trigonal ZrNi<sub>8</sub>Zn<sub>3</sub> [P3m1], Al incorporated on the Zn sublattice (next to 12 Ni, 1 Zn and 3 Zr), 1-in-9 replacement by DFT-PBEsol → ΔE<sub>sub</sub> -0.76 eV
hexagonal Zr<sub>5</sub>Sb<sub>3</sub> [P6<sub>3</sub>/mcm] by DFT-PBEsol → mean density of states in a window of roughly ±0.4 eV centred on E<sub>F</sub> 0.864 states/eV per atom
tetragonal Mg<sub>4</sub>Zr<sub>5</sub>(100) surface [I4/mmm], slab thickness = 9.4 Å by HSE12s → mean density of states in a window of roughly ±0.2 eV centred on E<sub>F</sub> 0.846 states/eV per atom
Fe3Pd4Co [I4/mmm] by PBEsol+DMFT → long-time d-shell moment in the paramagnet (maximum over sites) 2.791 Bohr magnetons, highest instantaneous on-site magnetic moment of the d electrons 2.932 Bohr magnetons
Bi4Sb2SeTe8, neutral Se-on-Sb antisite in a sheet, 30-atom cell by DFT-PBEsol → computed energy gap between occupied and unoccupied states 0.000 eV
monoclinic Zn<sub>2</sub>SeMoO<sub>7</sub> [P2<sub>1</sub>], As incorporated on the O sublattice (site 6 of 7), 1-in-28 replacement by r2SCAN+D3(BJ) (remark: doubtful: it includes the strain energy of another functional's geometry) → ΔE<sub>sub</sub> 6.02 eV
orthorhombic SrCO<sub>3</sub>(110) surface [Ama2], slab thickness = 5.4 Å by TM (remark: doubtful: it includes the strain energy of another functional's geometry) → surface formation energy 0.52 J m-2
Fe3Al4 [C2/m] by rMS-RPBEl (remark: doubtful: it includes the strain energy of another functional's geometry) → heat of formation -0.30 eV atom⁻¹